Calculated properties

Q: What does DFT (PBEsol) give for Ge_P (next to 1 P) in Ba5P4 (space group Cmce) (sublattice concentration 1/16) (remark: doubtful)?
A: The net spin moment of the cell is 0.302 μB and the largest spin moment on one atom is 0.050 μB.

Q: What does r2SCAN meta-GGA give for Ba2V5O9 (space group P4/mmm)?
A: The density of states within about 0.4 eV of the Fermi level is 0.362 states/eV per atom.

Task: estimate the r2SCAN meta-GGA result for Al_Cu (q = 0) (next to 8 Cu) in VCu5Al2 (space group Pmmm) (cell size N_atoms = 32).
Answer: mean outward shift of the defect site's first shell of neighbours -0.005 Å and largest shift of a host atom 0.038 Å

Q: What does DFT (PBEsol) give for MoAl2Cu3 (space group C2)?
A: The mean distance from Al to its 12 nearest neighbours is 2.659 Å and the mean distance from Cu to its 12 nearest neighbours is 2.661 Å.

Q: What does r²SCAN+D3(BJ) give for Ta_Hf (13-fold site) in Hf3Te2 (space group I4/mmm) (sublattice concentration 1/15)?
A: The lattice constant a is 3.666 Å, the lattice constant c is 18.18 Å, the mean distance from the doped site to its 13 nearest neighbours is 3.204 Å and the change in volume per atom is -0.869 %.

Task: estimate the DFT (PBEsol) result for the (001) face of MgTbNi (space group Cmcm) (9.8 Å slab).
Answer: work function 3.31 eV

Q: What does SCAN give for Ni2BiSbAs2 (space group P21)?
A: The density of states within about 0.4 eV of the Fermi level is 0.386 states/eV per atom.

Task: estimate the HSE06 hybrid DFT result for the (100) surface of TaNbIn (space group I4mm) (5.2 Å film).
Answer: calculated band gap 0.00 eV

Task: estimate the r2SCAN meta-GGA result for the (110) face of Sc2MoMn (space group P4mm) (6.4 Å slab).
Answer: mean distance to the nearest neighbour 2.587 Å, distance between the film's outermost nuclei 4.747 Å and shortest distance between two atoms 2.344 Å

Q: What does DFT (PBEsol) give for Cd_In (site 2 of 2) in Zr3In (space group P63/mmc) (sublattice concentration 1/8)?
A: The substitution energy is 0.70 eV.

Q: What does DFT (PBEsol) give for the (100) face of Mg3Si2 (space group P43212) (5.2 Å slab)?
A: The calculated band gap is 0.00 eV.

Q: What does DFT (PBEsol) give for Cu_Ir in Zr3Ir (space group C2) (sublattice concentration 1/8)?
A: The density of states within about 0.4 eV of the Fermi level is 1.132 states/eV per atom.

Task: estimate the PET-MAD-S 1.6 (machine-learned potential) result for Mg substituting for Ag in La4Pt3Ag (space group Pmm2) (1 in 4).
Answer: substitution energy 0.60 eV

Q: What does r2SCAN meta-GGA give for Ga_Zn (q = 0) in Ca2ZnGa6 (space group C2/m) (cell size N_atoms = 36)?
A: The mean outward shift of the defect site's first shell of neighbours is 0.043 Å and the largest shift of a host atom is 0.069 Å.

Task: estimate the r2SCAN meta-GGA result for the (10-10) face of MgCd2S3 (space group P-3m1) (6.5 Å slab).
Answer: electron affinity 3.94 eV

Task: estimate the EAM (force field) result for the (100) face of Co5Ag3 (space group Imm2) (6.6 Å slab).
Answer: surface energy 1.48 J/m²

Q: What does v2-sregTM give for a (001) surface slab of Y2O3 (film thickness ~13 Å)?
A: The electron affinity is 1.59 eV.

Task: estimate the r2SCAN meta-GGA result for V_Sc (q = 0) (site 1 of 3) in Sc5As4Se (space group Immm) (cell size N_atoms = 30).
Answer: density of states within about 0.4 eV of the Fermi level 0.129 states/eV per atom

Q: What does HSE06 hybrid DFT give for RuP (space group C2/m)?
A: The volume is 13.3 Å³ per atom.

Task: estimate the DFT (PBEsol) result for the (110) face of Ca3Mg2Al (space group P4/mmm) (10.8 Å slab).
Answer: density of states within about 0.2 eV of the Fermi level 0.847 states/eV per atom

Q: What does DFT (PBEsol) give for Mn_Ir (q = 0) in MnIrPt2 (space group P4/mmm) (cell size N_atoms = 32)?
A: The density of states within about 0.4 eV of the Fermi level is 0.883 states/eV per atom, the spin polarisation near the Fermi level is 1.02 % and the largest spin moment on one atom is 3.536 μB.

Task: estimate the DFT-LDA result for I_Se in Cd3SeTe2 (space group Cc) (sublattice concentration 1/6).
Answer: calculated widest gap near the Fermi level 0.350 eV and calculated gap between filled and empty levels 0.000 eV

Task: estimate the DFT (PBEsol) result for the (100) face of Sc2SnO2 (space group I4/mmm) (3.6 Å slab).
Answer: work function 4.59 eV

Task: estimate the PBEsol+DMFT result for TiMo8 (space group C2/m).
Answer: largest lasting moment of a d shell in the paramagnet 0.082 μB, largest instantaneous moment of a d shell 1.752 μB and mass enhancement of the quasiparticles 1.101

Task: estimate the optB88-vdW result for V_Si (q = 0) (site 1 of 3) in La2Ir3PdSi4 (space group P-4m2) (relative to the pure elements, supercell of 30 atoms) (remark: doubtful: it includes the strain energy of another functional's geometry).
Answer: formation energy 2.17 eV

Q: What does rMS-RPBEl give for the (10-10) face of La3CrAl3Ge2 (space group P-62m) (18.6 Å slab)?
A: The magnetic moment is 0.39 μB per atom.

Task: estimate the optPBE-vdW result for WZnAl2 (space group I4/mmm).
Answer: density of states within about 0.4 eV of the Fermi level 0.107 states/eV per atom

Q: What does r2SCAN meta-GGA give for MgScAu2Si2 (space group Amm2)?
A: The density of states within about 0.4 eV of the Fermi level is 0.296 states/eV per atom.

Task: estimate the PBE0+SOC result for neutral antisite rubidium on the potassium sublattice in Bi2 K1 Rb1 Sn2 (space group P3m1) (calculated in a cell of 24 atoms).
Answer: calculated widest gap near the Fermi level 0.374 eV and calculated gap between filled and empty levels 0.374 eV

Task: estimate the SevenNet-l3i5 (machine-learned potential) result for SrIrZn2 (space group P63/mmc).
Answer: bulk modulus 69 GPa

Q: What does PBEsol+DMFT give for Nb2Ru2Al (space group C2/m)?
A: The calculated band gap is 0.00 eV.

Task: estimate the HISS result for As_O (site 6 of 8) in LaTiNO2 (space group P1) (with 6.25% arsenic).
Answer: calculated gap between filled and empty levels 1.523 eV, net spin moment of the cell 1 μB and largest spin moment on one atom 0.313 μB